formula, system, method, remark, passivation reaction energy (negative if exothermic) exchanging atoms with graphite and H2 molecules (Fermi level at mid-gap of Si0.75Ge0.25) [eV], "passivation reaction energy (negative if exothermic) from CH4, releasing 1/2 H2 (Fermi level at mid-gap of Si0.75Ge0.25) [eV]"
a Si dangling bond (backed by two Ge and one Si) with added CH3 near the interface of HfO2/SiO2 on Si0.75Ge0.25(001) strained to Si, "0.6 Å into the Si0.75Ge0.25 from interface 4, the lower (001) face of Si0.75Ge0.25 against SiO2", HSE, "one site in one model; the site was built around H, so may be tight; a lower structure may be missing; not checked against measurements", -0.97, 0.41